PBE+D3(BJ) gives the (11-20) facet of InGaAlSb₃ (indium gallium aluminum antimonide) (P3m1, #156) (6.6-Å-thick slab) an ionization energy of 4.60 eV.
rev-vdW-DF2 gives a freestanding sheet of Bi₂SbGaTe₆ (Cm, #8) (1L) (remark: doubtful) an ionization energy of 5.25 eV.
GGA-PBE gives a film with its surfaces parallel to the (10-10) planes of InSc₂N₃ (indium scandium nitride) (≈11-Å-thick layer, film plane {211} in the underlying cubic frame) an ionization energy of 3.73 eV.
rVV10 gives a sheet of SnGeSe2 (Pmc21) (2 layers) (remark: doubtful) an ionization energy of 4.97 eV.
HSE06@PBE gives a freestanding sheet of ordered In₀.₅Ga₀.₅Se (P3m1, #156) (2L) an ionization energy of 6.01 eV.
LDA gives a sheet of WS2 an ionization energy of 5.97 eV.
GGA-PBEsol gives the Na₄H₃F (110) surface (P4/mmm, #123) (7.1-Å-thick slab) an ionization energy of 4.24 eV.
GGA-PBEsol gives the (001) surface of Li2TiF6 (P42/mnm) (4.5 Å film) an ionization energy of 8.42 eV.